First-principles data

When the (001) surface of Cs2Ag3Te2F in C2/m is calculated with r²SCAN+rVV10, the surface energy γ is 0.24 J m-2.

When the (131) surface of Nb3B3C in Cmcm is calculated with r²SCAN, the surface energy γ is 2.30 J m-2.

We ran r²SCAN+rVV10 on a (101) slab of Ca5HO4 in I4/m, no. 87 and found that its surface energy γ is 0.64 J m-2.

When the (100) surface of rock-salt YSb in Fm-3m is calculated with r²SCAN, the surface energy γ is 0.60 J m-2.

When a (100) slab of NbRuB in Pmma, no. 51 is calculated with r²SCAN, the surface energy γ is 2.99 J m-2.

When a (0001) slab of CsLi3Pt6 in P-31m, no. 162 (another cut) is calculated with r²SCAN, the surface energy γ is 0.60 J m-2.

When the (10-11) surface of Na3PtAu11Pb3 in P3m1 is calculated with r²SCAN, the surface energy γ is 0.61 J m-2.

We ran r²SCAN+rVV10 on a (110) slab of YSbS in I4/mmm, no. 139 and found that its surface energy γ is 0.55 J m-2.